CuAu₃ (110) (Pm3̄m)/zinc selenide (110) (F4̄3m) was studied in r²SCAN+rVV10 (remark: this method failed a lab check: work of separation), where its work of separation equals 1.18 J/m².
Within r²SCAN+rVV10, zirconium oxysulfide (100) (P2₁3)/yttrium nitride (100) (Fm3̄m) is found to have a work of separation of 1.75 J/m², a shortest distance across of 2.10 Å and an interface dipole of 0.228 eV.
Within DFT-r2SCAN, O₂RbSc (space group P6₃/mmc) is found to have a shear modulus of 63 GPa and a Young's modulus of 158 GPa.
Within r²SCAN+rVV10 with HSE06 band edges, P-4m2 InGaP2(100) [zincblende (110)] on Pnma CaTiO3(001) is found to have a valence offset (film less substrate) of 3.25 eV and a conduction offset (film less substrate) of 1.11 eV.
Within r²SCAN+rVV10 with HSE06 band edges, GeAsSe (001) (Pnna) on top of Ag₂BaSnS₄ (001) (I222) is found to have a valence offset (film less substrate) of -1.05 eV and a conduction offset (film less substrate) of -0.0934 eV.
Within r²SCAN+rVV10 with HSE06 band edges, carbon (110) (Fd3̄m) on top of TaRuSb (110) (F4̄3m) is found to have a valence offset (film less substrate) of 0.135 eV and a conduction offset (film less substrate) of 4.19 eV.
CoPt (001) (P4/mmm)/silicon diselenide (010) (Ibam) was studied in r²SCAN+rVV10, where its shortest distance across equals 2.26 Å and its interface dipole equals -0.684 eV.
Within r²SCAN+rVV10, magnesium (0001) (P6₃/mmc)/thulium oxyiodide (001) (P4/nmm) is found to have a shortest distance across of 3.83 Å and an interface dipole of 0.362 eV.
Within r²SCAN+rVV10 with HSE06 band edges, zinc indium telluride (100) (I4̄) on top of copper indium telluride (001) (I4̄2d) is found to have a valence offset (film less substrate) of -0.395 eV and a conduction offset (film less substrate) of 0.220 eV.
Within r²SCAN+rVV10, zinc selenide (111)A (F4̄3m)/dicalcium silicide (001) (Pnma) is found to have a work of separation of 1.29 J/m², a shortest distance across of 2.37 Å and an interface dipole of 1.35 eV.
nickel (100) (Fm3̄m)/VNi₃ (001) (I4/mmm) was studied in r²SCAN+rVV10, where its work of separation equals 6.48 J/m², its shortest distance across equals 2.44 Å and its contact potential equals 0.224 eV.
Pbcn Mo2C(101) on R-3m Ba2NF(0001) was studied in r²SCAN+rVV10, where its shortest distance across equals 2.10 Å and its interface dipole equals 1.61 eV.
Within r²SCAN+rVV10 with HSE06 band edges, ruthenium (0001) on a copper aluminum oxide (011̄2) (delafossite type) substrate is found to have an electron barrier of 1.73 eV.
palladium (001) on a strontium hafnate (001) (orthorhombic perovskite type) substrate was studied in r²SCAN+rVV10, where its spacing equals 1.91 Å.
Within DFT-r2SCAN, ScZr (space group P6̄m2) is found to have a magnetic moment of 0.14 μB/atom.
Within r²SCAN+rVV10, lithium peroxide (112̄0) (P6₃/mmc)/zirconia (100) (P4₂/nmc), fit 2 is found to have a work of separation of 1.64 J/m², a shortest distance across of 1.84 Å and an interface dipole of -1.01 eV.
titanium aluminide (101) (P4/mmm)/zirconium (0001) (P6₃/mmc) was studied in r²SCAN+rVV10, where its work of separation equals 3.65 J/m², its shortest distance across equals 2.74 Å and its contact potential equals 0.0348 eV.
the rhodium (100)–1L-SnS₂ interface was studied in r²SCAN+rVV10 with HSE06 band edges (remark: the sheet didn't stay whole; this method failed a lab check: a barrier's change between two contacts, against spectra), where its electron barrier equals 0.696 eV and its hole barrier equals 1.77 eV.
Within r²SCAN+rVV10 with HSE06 band edges, tantalum pentoxide (100) (C2/c) on top of 4H silicon carbide (112̄0) is found to have a valence offset (film less substrate) of -2.15 eV and a conduction offset (film less substrate) of -0.610 eV.
Within r²SCAN+rVV10, tantalum digermanide (0001) (P6₂22)/Mg₄Nb₂O₉ (0001) (P3̄c1) (remark: this method failed a lab check: work of separation) is found to have a work of separation of 1.30 J/m².
Within r²SCAN+rVV10, silicon (100) (Fd3̄m)/boron suboxide (101̄1) (R3̄m) is found to have a work of separation of 3.09 J/m², a shortest distance across of 1.78 Å and an interface dipole of -1.00 eV.
Within r²SCAN+rVV10 with HSE06 band edges, I41/a SrWO4(101) on Pmc21 AlInN2(010) [wurtzite (10-10)] is found to have a valence offset (film less substrate) of -2.23 eV and a conduction offset (film less substrate) of 1.20 eV.
Within HSE06 + SOC, In0.3125Al0.6875N/Al0.75Ga0.25N on Al0.125Ga0.875N(10−10) is found to have an electron barrier from the first layer into the second of 1.01 eV and a calculated second layer's gap of 4.60 eV.
Within r²SCAN+rVV10 with HSE06 band edges, barium zincate (0001) (P3₁21) on top of BaMg₂P₂ (0001) (P3̄m1) is found to have a valence offset (film less substrate) of -1.78 eV and a conduction offset (film less substrate) of 0.447 eV.